ωB97X-D3(BJ) gives gaseous Pt(CO)3(SMe2) (name: tricarbonyl(dimethyl sulfide)platinum) a widest angle at platinum between Pt–C and Pt–S bonds of 104 °.